Q: What does HISS give for Ga$_{2}$In$_{2}$Co$_{2}$Fe [No. 69]?
A: The density of states N(E) averaged over approximately E$_{F}$ ± 0.4 eV is 0.264 states/eV per atom, the spin polarization P close to the Fermi level is -2.03 % and the largest on-site spin moment is 2.940 Bohr magnetons.

Q: What does PBEsol give for Na2LiBrI2 [Cmcm]?
A: The E$_{f}$ is -1.5 eV per atom.

Task: estimate the PBEsol result for YAcNa$_{2}$Te$_{3}$S [No. 6].
Answer: electron band mass 0.47 m0

Task: estimate the r2SCAN result for Sc2Se3 [Pnma] (+4.5% biaxial strain in the (001) plane) (remark: without LO-TO splitting).
Answer: highest optical phonon frequency at Γ 270 1/cm

Q: What does HSE06 give for ZnSr$_{4}$ [No. 139] (remark: without LO-TO splitting)?
A: The highest optical phonon frequency at Γ is 108 1/cm.

Q: What does HISS give for W$_{6}$NbTa [No. 123]?
A: The cell volume per atom is 16 Å^3/atom.

Task: estimate the r2SCAN+rVV10 result for Zr$_{4}$HfS$_{3}$Se$_{7}$ [No. 156] (uniaxial [11$\bar{2}$0] strain of +2%).
Answer: cell volume per atom 25 Å^3/atom

Q: What does r2SCAN+D3(BJ) give for Zn$_{3}$Hg$_{3}$SeS$_{3}$Te$_{2}$ [No. 8]?
A: The electron band mass is 0.07 m0.

Task: estimate the AK13 result for TaIrSi [F-43m].
Answer: computed minimum direct energy gap 1.620 eV

Task: estimate the r2SCAN result for lanthanum nitride [No. 217].
Answer: computed minimum direct energy gap 1.045 eV

Task: estimate the PBEsol result for TiSi5C6 [P3m1].
Answer: E$_{f}$ -0.2 eV per atom

Task: estimate the PBEsol result for YFrSe$_{2}$ [No. 166] (uniaxial [11$\bar{2}$0] strain of +1.6%).
Answer: softest optical mode frequency at q = 0 (negative if unstable) 48.04 1/cm

Task: estimate the r2SCAN result for AgAuPtY [No. 119] (+1% [001] uniaxial strain, lateral dimensions fixed).
Answer: density of states N(E) averaged over approximately E$_{F}$ ± 0.2 eV 0.467 states/eV per atom, ⟨v$_{F}$⟩ 5.132 10⁵ m/s, energy difference ΔE with respect to the unstrained lattice 0.976 meV per atom and axial stress under uniaxial loading (tensile positive) 1.802 GPa

Q: What does revPBE0 give for KNaRb$_{2}$H$_{4}$ [No. 65] (remark: without LO-TO splitting)?
A: The highest optical phonon frequency at Γ is 813 1/cm.

Q: What does rVV10 give for TiTeS [No. 8] (remark: doubtful: the cell and its end members may not have kept one structure)?
A: The ΔE$_{mix}$ vs. R3m TiTe$_{2}$ and R3m TiS$_{2}$ is -23.04 meV per atom.

Q: What does PET-MAD-S 1.6+D3(BJ) (machine-learned potential) give for CaSrTe$_{2}$ [No. 160]?
A: The directionally averaged lattice thermal conductivity κ$_{L}$ at 300 K is 4.303 W/(m K), the lattice contribution to the thermal conductivity normal to the c axis at 300 K is 4.056 W/(m K), the lattice thermal conductivity parallel to c (300 K) is 4.798 W/(m K) and the mean κ$_{lat}$ of the monoisotopic crystal at T = 300 K is 4.403 W/(m K).